Computed values

When NaGaS2 (I-42d, tetragonal) is calculated with DFT (PBE) (remark: doubtful: it includes the strain energy of another functional's geometry), the E_form is -1.00 eV/atom.
When SrSeS (Cc, monoclinic) is calculated with PBE0@PBE, the calculated min. direct gap is 2.518 eV.
When LaIr3 (R-3m) is calculated with PET-OMat-S (machine-learned potential), the mean atomic volume is 18.8 A^3/atom.
When WVN2 (P-3m1, trigonal) is calculated with r2SCAN meta-GGA (remark: doubtful: it includes the strain energy of another functional's geometry), the E_form is -0.79 eV/atom.
When InGaO3 (R3c) is calculated with DFT (PBEsol), the minimum optical phonon frequency ω_min at the Γ point (imaginary modes negative) is 129.3 cm-1.
We ran HSE06@PBE on Mg6CdZnO8 (P2/m) (+1% biaxial strain in the (010) plane) and found that its calculated min. direct gap is 4.317 eV.
When an isolated sheet of TaMoSeTe3 (uniaxially strained in-plane by +1%, normal to a shortest lattice vector) is calculated with r2SCAN meta-GGA, the lattice parameter a is 3.576 Å, the lattice constant b is 6.259 Å, the average distance from each atom to its closest neighbor is 2.662 Å, the thickness between the outermost atoms is 3.682 Å, the shortest center-to-vertex distance in the Ta coordination polyhedron is 2.543 Å and the first-shell Ta bond distance (max.) is 2.794 Å.
We ran rSCAN on rhombohedral KNbO3 (uniaxial strain ε = +2% along [0001]) and found that its calculated band gap Eg is 2.96 eV.